[GGA-PBEsol] SSeTi, Br_{Se} defect in a sheet, x_Br = 14.3%: electronic DOS in a window of about ±0.4 eV centered on the Fermi energy = 0.318 states/eV per atom
[r²SCAN] KFeF3 [I4/mcm], neutral K vacancy, 30-atom cell (remark: doubtful: the cells may be in different spin or electronic states, so their differences needn't come from the stated change): electronic DOS in a window of about ±0.4 eV centered on the Fermi energy = 0.333 states/eV per atom
[GGA-PBE] L12 Ni3Pt [Pm-3m, cubic], neutral C_{i} defect, periodic cell with 32 atoms: electronic DOS in a window of about ±0.4 eV centered on the Fermi energy = 1.454 states/eV per atom, spin polarisation of the electronic states near the Fermi level = -46.17 %, total magnetic moment per cell = 15.56 μB, maximum atom-resolved spin moment = 0.686 μB
[SCAN] ordered Hf0.75Ti0.25N [I4/mmm, tetragonal], neutral C_{i} defect, periodic cell with 32 atoms: electronic DOS in a window of about ±0.4 eV centered on the Fermi energy = 0.313 states/eV per atom